Computed values

* polar o-HfO$_2$ with 6.25% of the cations replaced by Si, (111) film at 0% biaxial strain, one quasi-random Hf30Si2O64 cell: DFT-LDA (remark: not checked against measurements) mean static permittivity (at fixed strain) 23.5, static permittivity normal to the film (at fixed strain) 24.7, mean optical permittivity 5.06, static permittivity along the long axis a (at fixed strain) 19.0, static permittivity along b (at fixed strain) 26.3, static permittivity along the polar axis c (at fixed strain) 25.1
* polar orthorhombic (Pca21) Hf0.5Zr0.5O2 with N on 3.12% of the anion sites and compensating vacancies on 1.56% of the O sites, (001) film at +2% biaxial strain, one quasi-random Hf16Zr16O61N2 cell: GGA-PBEsol (remark: not checked against measurements) mean static permittivity (at fixed strain) 26.4, static permittivity normal to the film (at fixed strain) 26.8, mean optical permittivity 5.41, static permittivity along the long axis a (at fixed strain) 23.0, static permittivity along b (at fixed strain) 29.6, static permittivity along the polar axis c (at fixed strain) 26.8
* Al-doped tetragonal (P42/nmc) ZrO$_2$ with Al on 6.25% of cation sites and compensating vacancies on 1.56% of O sites, clamped to the polar phase's (001) plane at -3% biaxial strain, in its own lowest orientation, one quasi-random Zr30Al2O63 cell: DFT-LDA (remark: the same calculation in r2SCAN+rVV10 missed its lab check) mean static permittivity (at fixed strain) 32.3, static permittivity normal to the film (at fixed strain, with its fourfold axis along the film's normal) 20.1, lowest principal static permittivity (at fixed strain) 20.1, middle principal static permittivity (at fixed strain) 34.1, highest principal static permittivity (at fixed strain) 42.8
* polar orthorhombic (Pca21) Hf0.75Zr0.25O2 with uncompensated vacancies on 3.12% of the O sites, stress-free, one quasi-random Hf24Zr8O62 cell: r²SCAN (remark: not checked against measurements) mean static permittivity (at fixed strain) 22.8, mean optical permittivity 5.18, static permittivity along the long axis a (at fixed strain) 20.0, static permittivity along b (at fixed strain) 24.6, static permittivity along the polar axis c (at fixed strain) 23.7
* cation–anion co-doped tetragonal ZrO$_2$ (P42/nmc) with Y on 3.12% of cation sites and F on 1.56% of anion sites, stress-free, one quasi-random Zr31YO63F cell: r²SCAN (remark: the same calculation in r2SCAN+rVV10 missed its lab check) mean static permittivity (at fixed strain) 57.3, lowest principal static permittivity (at fixed strain) 18.3, middle principal static permittivity (at fixed strain) 73.7, highest principal static permittivity (at fixed strain) 79.9
* t-phase ZrO$_2$ (space group P42/nmc) with 3.12 cation% Sc and 3.12 cation% Ta, stress-free, one quasi-random Zr30ScTaO64 cell: GGA-PBEsol (remark: the same calculation in r2SCAN+rVV10 missed its lab check; functionals disagree widely) mean static permittivity (at fixed strain) 64.3, lowest principal static permittivity (at fixed strain) 20.0, middle principal static permittivity (at fixed strain) 84.2, highest principal static permittivity (at fixed strain) 88.6
* polar orthorhombic (Pca21) Hf0.5Zr0.5O2 with Mg on 3.12% of the cation sites and W on 3.12% of the cation sites, stress-free, one quasi-random Hf15Zr15MgWO64 cell: DFT-LDA mean static permittivity (at fixed strain) 23.3, static permittivity along the long axis a (at fixed strain) 20.7, static permittivity along b (at fixed strain) 25.4, static permittivity along the polar axis c (at fixed strain) 23.9
* rutile TiO2 with 1 Sn for Ti in 8 formula units, (110) film clamped to the lattice of IrO2, space group P1, the ideal rutile cell's axes a ≤ b, single domain at 0 K and fixed strain: GGA-PBEsol (remark: the same calculation in r2SCAN+rVV10 missed its lab check; the cell is polar, so this may be a frozen ferroelectric's response; undoped rutile TiO2 comes out much too soft) mean static permittivity 206, static permittivity normal to the film 95.9, static permittivity along a 204, static permittivity along b 231, static permittivity along c 182
* polar orthorhombic (Pca21) Hf0.5Zr0.5O2 with La on 12.5% of the cation sites and compensating vacancies on 3.12% of the O sites, (001) film at +2% biaxial strain, one quasi-random Hf14Zr14La4O62 cell: GGA-PBEsol (remark: not checked against measurements; the polar phase is strongly distorted) mean static permittivity (at fixed strain) 30.8, static permittivity normal to the film (at fixed strain) 35.4, mean optical permittivity 5.19, static permittivity along the long axis a (at fixed strain) 24.4, static permittivity along b (at fixed strain) 32.5, static permittivity along the polar axis c (at fixed strain) 35.4
* tetragonal (P42/nmc) Hf$_{0.5}$Zr$_{0.5}$O$_2$ doped with Sn on 6.25% of the cation sites, plus uncompensated vacancies on 3.12% of the O sites, stress-free, one quasi-random Hf15Zr15Sn2O62 cell: r²SCAN (remark: the same calculation in r2SCAN+rVV10 missed its lab check; the tetragonal cell is distorted, and is tetragonal only on average) mean static permittivity (at fixed strain) 41.0, lowest principal static permittivity (at fixed strain) 19.3, middle principal static permittivity (at fixed strain) 51.3, highest principal static permittivity (at fixed strain) 52.6
* perovskite-phase SrTiO$_3$ with Ba occupying 3 of the Sr sites in 4 formula units, lowest arrangement found, (110) film at 0% biaxial strain, space group Pm, pseudocubic axes a ≤ b, single domain at 0 K and fixed strain: DFT-LDA (remark: the same calculation in r2SCAN+rVV10 missed its lab check; for one orientation of the dopants; the cell is polar, so this may be a frozen ferroelectric's response; omits the quantum motion that keeps real SrTiO3 non-polar) mean static permittivity 131, static permittivity normal to the film 102, static permittivity along a 131, static permittivity along b 131, static permittivity along c 133
* tetragonal (P42/nmc) HfO2 with Sr on 9.38% of the cation sites and compensating vacancies on 4.69% of the O sites, stress-free, one quasi-random Hf29Sr3O61 cell: r²SCAN (remark: the same calculation in r2SCAN+rVV10 missed its lab check; the tetragonal cell is distorted, and is tetragonal only on average) mean static permittivity (at fixed strain) 29.0, lowest principal static permittivity (at fixed strain) 23.0, middle principal static permittivity (at fixed strain) 27.5, highest principal static permittivity (at fixed strain) 36.5